{"formula": "Ga2AlAs3", "sg": "P-3m1, trigonal", "xc": "rSCAN", "volume [Å³ per atom]": 18.7}
{"formula": "CaMg3Te4", "sg": "Pm-3m", "xc": "LDA", "volume [Å³ per atom]": 26.4}
{"formula": "MgZrAuZn", "sg": "F-43m, cubic", "xc": "MS-PBEl", "volume [Å³ per atom]": 18.1}
{"formula": "AuCuS", "sg": "Cmcm, orthorhombic", "xc": "PBEsol", "volume [Å³ per atom]": 17.9}
{"formula": "Fr2PI5", "sg": "I4mm, tetragonal", "xc": "PBEsol", "volume [Å³ per atom]": 46.5}
{"formula": "TiTa3Nb2N6", "sg": "R32, rhombohedral", "xc": "HSE06", "volume [Å³ per atom]": 10.3}
{"formula": "Ag2PdF3Br", "sg": "Amm2, orthorhombic", "xc": "OFR2", "volume [Å³ per atom]": 17.3}
{"formula": "LuCuO2", "sg": "P63/mmc", "xc": "r2SCAN", "volume [Å³ per atom]": 14.5}